Simulation summary

When substitutional Se in silicon (neutral) is calculated with r2SCAN + T-matrix and Boltzmann transport (remark: this method missed its lab check; rough, as its electronic state depends on the k-points; sensitive to a small gap between the defect's levels), the phonon thermal conductivity at 300 K and a defect density of 1 × 10¹⁷ cm⁻³ is 164 W/mK, the lattice thermal conductivity κ_L (300 K, 1e18 defects/cm³) is 158 W/mK, the lattice thermal conductivity (LTC) with 1 × 10^19 defects/cm^3 at T = 300 K is 128 W/mK and the lattice contribution to the thermal conductivity at 300 K with 1 × 10²⁰ defects per cm³ is 66.9 W/mK.
When Cu in an interstitial position in corundum-type gallium oxide (charge +1, no free-carrier scattering, 1e20 defects/cm³) is calculated with HSE06 (partly with r2SCAN force constants) + T-matrix and Boltzmann transport (remark: the same calculation in r2SCAN missed its lab check on dopants that give free carriers; the defect's scattering is probably a little low; rough, as an atom is too loosely held to be harmonic), the in-plane (⊥ c) lattice thermal conductivity at 300 K is 11.7 W/mK and the κ_L ∥ c at 300 K is 13.0 W/mK.
We ran HSE06 (partly with r2SCAN force constants) + T-matrix and Boltzmann transport on P in an interstitial position in gallium arsenide (charge -1, no free-carrier scattering) (remark: the same calculation in r2SCAN missed its lab check on dopants that give free carriers; the defect's scattering is probably a little low; from a small supercell, whose images affect the defect strongly) and found that its phonon thermal conductivity at 300 K and a defect density of 1 × 10¹⁷ cm⁻³ is 46.1 W/mK, its lattice thermal conductivity κ_L (300 K, 1e18 defects/cm³) is 44.9 W/mK, its lattice thermal conductivity (LTC) with 1 × 10^19 defects/cm^3 at T = 300 K is 37.6 W/mK, its lattice contribution to the thermal conductivity at 300 K with 1 × 10²⁰ defects per cm³ is 20.2 W/mK and its κ_L at 300 K with 1 × 10²¹ defects/cm³ is 7.07 W/mK.
We ran PBEsol (partly with r2SCAN force constants) + T-matrix and Boltzmann transport on Fe at the Zn position in indium gallium zinc oxide in No. 160 (ordered model, charge +2, 4 unpaired electrons, no free-carrier scattering, 1e20 defects/cm³) (remark: the same calculation in r2SCAN missed its lab check on dopants that give free carriers; the defect's scattering is probably a little low; leaves out scattering by the defect's spin or reorientation; the real, disordered material conducts heat much less well) and found that its κ_L ∥ c at 300 K is 14.6 W/mK.
We ran PBEsol (partly with r2SCAN force constants) + T-matrix and Boltzmann transport on Zn in an interstitial position in magnesium oxide (neutral) (remark: the same calculation in r2SCAN missed its lab check) and found that its phonon thermal conductivity at 300 K and a defect density of 1 × 10¹⁷ cm⁻³ is 54.2 W/mK, its lattice thermal conductivity κ_L (300 K, 1e18 defects/cm³) is 53.5 W/mK, its lattice thermal conductivity (LTC) with 1 × 10^19 defects/cm^3 at T = 300 K is 48.7 W/mK, its lattice contribution to the thermal conductivity at 300 K with 1 × 10²⁰ defects per cm³ is 29.8 W/mK and its κ_L at 300 K with 1 × 10²¹ defects/cm³ is 10.6 W/mK.
When Fe on Al's site in alpha-Al2O3 in R-3c (charge +1, 2 unpaired electrons, no free-carrier scattering, 1e20 defects/cm³, averaged over directions) is calculated with r2SCAN + T-matrix and Boltzmann transport (remark: this method missed its lab check on dopants that give free carriers; the defect's scattering is probably a little low; leaves out scattering by the defect's spin or reorientation; the change in the bonds probably reaches beyond the atoms calculated), the κ_L (300 K, defect IFC perturbation only) is 37.3 W/mK.
When Sn at the Zn position in zinc telluride (neutral, Sn relaxed off the site, like an interstitial beside a vacancy, 1e20 defects/cm³) is calculated with PBEsol (partly with r2SCAN force constants) + T-matrix and Boltzmann transport (remark: the same calculation in r2SCAN missed its lab check), the κ_lat at 300 K with the defects modeled as pure mass disorder is 19.0 W/mK and the κ_L (300 K, defect IFC perturbation only) is 8.53 W/mK.
We ran r2SCAN + T-matrix and Boltzmann transport on Cu at the Si position in zinc-blende silicon carbide (charge -1, 2 unpaired electrons, no free-carrier scattering) (remark: this method missed its lab check on dopants that give free carriers; the defect's scattering is probably a little low; leaves out scattering by the defect's spin or reorientation; may not be converged in the phonon mesh; rough, as its electronic state depends on the k-points; sensitive to a small gap between the defect's levels) and found that its phonon thermal conductivity at 300 K and a defect density of 1 × 10¹⁷ cm⁻³ is 497 W/mK, its lattice thermal conductivity κ_L (300 K, 1e18 defects/cm³) is 454 W/mK, its lattice thermal conductivity (LTC) with 1 × 10^19 defects/cm^3 at T = 300 K is 319 W/mK and its lattice contribution to the thermal conductivity at 300 K with 1 × 10²⁰ defects per cm³ is 138 W/mK.
We ran PBEsol (partly with r2SCAN force constants) + T-matrix and Boltzmann transport on As in an interstitial position in baddeleyite-type hafnium oxide (charge +3, no free-carrier scattering, averaged over directions) (remark: the same calculation in r2SCAN missed its lab check on dopants that give free carriers; the defect's scattering is probably a little low; the host's anharmonic force constants fit less well than usual) and found that its phonon thermal conductivity at 300 K and a defect density of 1 × 10¹⁷ cm⁻³ is 13.1 W/mK, its lattice thermal conductivity κ_L (300 K, 1e18 defects/cm³) is 13.1 W/mK, its lattice thermal conductivity (LTC) with 1 × 10^19 defects/cm^3 at T = 300 K is 12.5 W/mK, its lattice contribution to the thermal conductivity at 300 K with 1 × 10²⁰ defects per cm³ is 9.50 W/mK and its κ_L at 300 K with 1 × 10²¹ defects/cm³ is 4.71 W/mK.
We ran PBEsol (partly with r2SCAN force constants) + T-matrix and Boltzmann transport on F at the P position in zinc-blende boron phosphide in No. 216 (charge -1, 1 unpaired electron, F relaxed off the site, no free-carrier scattering, 1e20 defects/cm³) (remark: the same calculation in r2SCAN missed its lab check on dopants that give free carriers; leaves out scattering by the defect's spin or reorientation; from a small supercell, whose images affect the defect strongly) and found that its κ_lat at 300 K with the defects modeled as pure mass disorder is 424 W/mK and its κ_L (300 K, defect IFC perturbation only) is 130 W/mK.
When Pb on In's site in bixbyite In2O3 in Ia-3 (C2-symmetric In site, charge +1, no free-carrier scattering) is calculated with HSE06 (partly with r2SCAN force constants) + T-matrix and Boltzmann transport (remark: the same calculation in r2SCAN missed its lab check on dopants that give free carriers; the defect's scattering is probably a little low), the phonon thermal conductivity at 300 K and a defect density of 1 × 10¹⁷ cm⁻³ is 12.8 W/mK, the lattice thermal conductivity κ_L (300 K, 1e18 defects/cm³) is 12.7 W/mK, the lattice thermal conductivity (LTC) with 1 × 10^19 defects/cm^3 at T = 300 K is 12.6 W/mK, the lattice contribution to the thermal conductivity at 300 K with 1 × 10²⁰ defects per cm³ is 11.8 W/mK and the κ_L at 300 K with 1 × 10²¹ defects/cm³ is 8.74 W/mK.
When substitutional Er in diamond (carbon) (charge +1, no free-carrier scattering, 1e20 defects/cm³) is calculated with r2SCAN + T-matrix and Boltzmann transport (remark: this method missed its lab check on dopants that give free carriers; may not be converged in the phonon mesh; rough, as its electronic state depends on the k-points; its structure depends on the supercell's size), the phonon thermal conductivity k_ph at 300 K for a Casimir length of 20 nm is 56.1 W/mK, the phonon thermal conductivity k_ph at 300 K for a Casimir length of 100 nm is 131 W/mK and the phonon thermal conductivity k_ph at 300 K for a Casimir length of 1000 nm is 207 W/mK.
We ran HSE06 (partly with r2SCAN force constants) + T-matrix and Boltzmann transport on C at the N position in beta-silicon nitride (2c (on the threefold axis) N site, charge +1, C relaxed off the site, no free-carrier scattering, 1e20 defects/cm³) (remark: the same calculation in r2SCAN missed its lab check on dopants that give free carriers; the defect's scattering is probably a little low; this method makes the pure crystal's conductivity far too high) and found that its in-plane (⊥ c) lattice thermal conductivity at 300 K is 105 W/mK and its κ_L ∥ c at 300 K is 209 W/mK.
When Sr at the Zn position in zinc oxide (neutral, 1e20 defects/cm³) is calculated with HSE06 (partly with r2SCAN force constants) + T-matrix and Boltzmann transport (remark: the same calculation in r2SCAN missed its lab check), the in-plane (⊥ c) lattice thermal conductivity at 300 K is 33.5 W/mK and the κ_L ∥ c at 300 K is 33.8 W/mK.
When W at the Ge position in argutite (germanium dioxide) (charge +1, 1 unpaired electron, no free-carrier scattering, 1e20 defects/cm³) is calculated with HSE06 (partly with r2SCAN force constants) + T-matrix and Boltzmann transport (remark: the same calculation in r2SCAN missed its lab check on dopants that give free carriers; the defect's scattering is probably a little low; leaves out scattering by the defect's spin or reorientation), the in-plane (⊥ c) lattice thermal conductivity at 300 K is 32.9 W/mK and the κ_L ∥ c at 300 K is 54.5 W/mK.
We ran HSE06 (partly with r2SCAN force constants) + T-matrix and Boltzmann transport on substitutional Ir in germanium (neutral, 1 unpaired electron) (remark: the same calculation in r2SCAN missed its lab check; leaves out scattering by the defect's spin or reorientation; from a small supercell, whose images affect the defect strongly) and found that its phonon thermal conductivity at 300 K and a defect density of 1 × 10¹⁷ cm⁻³ is 66.2 W/mK, its lattice thermal conductivity κ_L (300 K, 1e18 defects/cm³) is 63.8 W/mK, its lattice thermal conductivity (LTC) with 1 × 10^19 defects/cm^3 at T = 300 K is 52.7 W/mK, its lattice contribution to the thermal conductivity at 300 K with 1 × 10²⁰ defects per cm³ is 29.6 W/mK and its κ_L at 300 K with 1 × 10²¹ defects/cm³ is 10.6 W/mK.
We ran PBEsol (partly with r2SCAN force constants) + T-matrix and Boltzmann transport on Au in an interstitial position in zinc-blende Ge0.5Si0.5 (ordered model, charge +1, no free-carrier scattering) (remark: the same calculation in r2SCAN missed its lab check on dopants that give free carriers; may not be converged in the phonon mesh; the real, disordered material conducts heat much less well; rough, as an atom is too loosely held to be harmonic) and found that its phonon thermal conductivity at 300 K and a defect density of 1 × 10¹⁷ cm⁻³ is 106 W/mK, its lattice thermal conductivity κ_L (300 K, 1e18 defects/cm³) is 93.0 W/mK, its lattice thermal conductivity (LTC) with 1 × 10^19 defects/cm^3 at T = 300 K is 61.5 W/mK and its lattice contribution to the thermal conductivity at 300 K with 1 × 10²⁰ defects per cm³ is 24.0 W/mK.